{"formula": "Ba2SrHfTi2O9", "sg": "P3m1", "case": "neutral interstitial Sr (Sr_i), calculated in a cell of 30 atoms", "xc": "DFT (PBE)", "largest displacement of a host atom [Å]": 1.161}
{"formula": "YLuTa2O8", "sg": "C2", "case": "neutral Ta interstitial, 24-atom cell", "xc": "DFT (r2SCAN)", "largest displacement of a host atom [Å]": 0.296}
{"formula": "HfZrO3S", "sg": "Pmm2", "case": "neutral S vacancy, 24-atom cell", "xc": "DFT (PBEsol)", "largest displacement of a host atom [Å]": 0.272}
{"formula": "ScBi2AlO6", "sg": "R3", "case": "neutral Li interstitial, 40-atom cell", "xc": "DFT (PBEsol)", "largest displacement of a host atom [Å]": 0.449}
{"formula": "CdZnSiO4", "sg": "I212121", "case": "neutral Si interstitial, 28-atom cell", "xc": "DFT (PBEsol)", "largest displacement of a host atom [Å]": 1.322}
{"formula": "Hf3ZrO8", "sg": "Amm2", "case": "neutral O vacancy (V_O) (site 1 of 6), calculated in a cell of 24 atoms", "xc": "DFT (r2SCAN)", "largest displacement of a host atom [Å]": 0.130}
{"formula": "WTi3C4", "sg": "R-3m", "case": "neutral interstitial C (C_i), calculated in a cell of 32 atoms", "xc": "DFT (r2SCAN)", "largest displacement of a host atom [Å]": 0.479}
{"formula": "WMoSe4", "sg": "C2/m", "case": "neutral interstitial Se (Se_i), calculated in a cell of 24 atoms", "xc": "r2SCAN+rVV10", "remark": "doubtful: the cells may differ in a second way, such as a distortion that only some of them made, so their differences needn't come from the stated change", "largest displacement of a host atom [Å]": 1.009}
{"formula": "GaAlAs2", "sg": "P3m1", "case": "neutral interstitial H (H_i), calculated in a cell of 36 atoms", "xc": "DFT (PBEsol)", "largest displacement of a host atom [Å]": 0.509}
{"formula": "VNbO4", "sg": "Imm2", "case": "neutral interstitial O (O_i), calculated in a cell of 24 atoms", "xc": "DFT (PBEsol)", "largest displacement of a host atom [Å]": 0.421}
{"formula": "TaAsP", "sg": "C2/m", "case": "neutral antisite P on the As sublattice (P_As), calculated in a cell of 36 atoms", "xc": "DFT (r2SCAN)", "largest displacement of a host atom [Å]": 0.048}
{"formula": "alpha-silicon nitride", "case": "neutral interstitial Si (Si_i), calculated in a cell of 28 atoms", "xc": "DFT (PBE)", "largest displacement of a host atom [Å]": 0.286}
{"formula": "HfTiO4 (hafnium titanate)", "sg": "C2/m", "case": "neutral interstitial H (H_i), calculated in a cell of 36 atoms", "xc": "DFT (PBEsol)", "largest displacement of a host atom [Å]": 0.377}
{"formula": "La2ReO5", "sg": "P4/n", "case": "neutral interstitial Li (Li_i), calculated in a cell of 32 atoms", "xc": "DFT (PBEsol)", "largest displacement of a host atom [Å]": 0.280}
{"formula": "Zr4H7O", "sg": "P-43m", "case": "neutral interstitial Zr (Zr_i), calculated in a cell of 24 atoms", "xc": "DFT (PBE)", "largest displacement of a host atom [Å]": 0.959}
{"formula": "W3Mo5N8", "sg": "Pm", "case": "neutral O interstitial, 32-atom cell", "xc": "DFT (r2SCAN)", "largest displacement of a host atom [Å]": 0.546}
{"formula": "wurtzite aluminum phosphide", "sg": "P63mc", "case": "neutral interstitial H (H_i), calculated in a cell of 36 atoms", "xc": "DFT (PBEsol)", "largest displacement of a host atom [Å]": 0.690}
{"formula": "Sn2Si3GeN8", "sg": "Pm", "case": "neutral interstitial Sn (Sn_i), calculated in a cell of 28 atoms", "xc": "DFT (r2SCAN)", "remark": "doubtful: the result may have an error that comes from the set-up or the analysis", "largest displacement of a host atom [Å]": 2.499}
{"formula": "HfO2 (hafnia)", "sg": "P42/nmc", "case": "neutral interstitial Hf (Hf_i), calculated in a cell of 24 atoms", "xc": "DFT (PBE)", "largest displacement of a host atom [Å]": 0.207}
{"formula": "α-zirconium monosilicide", "case": "neutral interstitial O (O_i), calculated in a cell of 32 atoms", "xc": "DFT (PBEsol)", "largest displacement of a host atom [Å]": 0.160}
{"formula": "HfZr3O8", "sg": "Pmm2", "case": "neutral O vacancy (V_O) (site 5 of 6), calculated in a cell of 24 atoms", "xc": "DFT (PBEsol)", "largest displacement of a host atom [Å]": 0.124}
{"formula": "Si2GeO6", "sg": "C2", "case": "neutral Si interstitial, 36-atom cell", "xc": "DFT (PBEsol)", "largest displacement of a host atom [Å]": 2.092}
{"formula": "Ga2PSb", "sg": "P-4m2", "case": "neutral interstitial Li (Li_i), calculated in a cell of 32 atoms", "xc": "DFT (PBE)", "largest displacement of a host atom [Å]": 0.101}
{"formula": "GeSb2Se2Te2", "sg": "R3m", "case": "neutral interstitial H (H_i), calculated in a cell of 28 atoms", "xc": "rVV10", "largest displacement of a host atom [Å]": 0.491}
{"formula": "6H-GeC", "sg": "P63mc", "case": "neutral Ge interstitial, 36-atom cell", "xc": "DFT (PBE)", "largest displacement of a host atom [Å]": 2.225}
{"formula": "ScInO3", "sg": "R32", "case": "neutral interstitial In (In_i), calculated in a cell of 40 atoms", "xc": "DFT (PBEsol)", "largest displacement of a host atom [Å]": 0.606}
{"formula": "MoIr", "sg": "P-6m2", "case": "neutral N interstitial, 36-atom cell", "xc": "DFT (PBEsol)", "largest displacement of a host atom [Å]": 0.132}
{"formula": "SiGe", "sg": "Cmc21", "case": "neutral Li interstitial, under +2.4% of biaxial strain in the (10-10) plane, 32-atom cell", "xc": "DFT (PBEsol)", "largest displacement of a host atom [Å]": 0.065}
{"formula": "Al2NP", "sg": "R3m", "case": "neutral N interstitial, 28-atom cell", "xc": "DFT (PBEsol)", "largest displacement of a host atom [Å]": 0.776}
{"formula": "Ag9InGaBi", "sg": "P3", "case": "neutral interstitial Ag (Ag_i), calculated in a cell of 36 atoms", "xc": "DFT (PBE)", "largest displacement of a host atom [Å]": 2.499}
{"formula": "GeSi5N8", "sg": "Pm", "case": "neutral interstitial F (F_i), calculated in a cell of 28 atoms", "xc": "DFT (PBE)", "largest displacement of a host atom [Å]": 0.472}
{"formula": "ZrSiS (zirconium silicon sulfide)", "sg": "P4/nmm", "case": "neutral interstitial B (B_i), calculated in a cell of 24 atoms", "xc": "DFT-LDA", "largest displacement of a host atom [Å]": 0.088}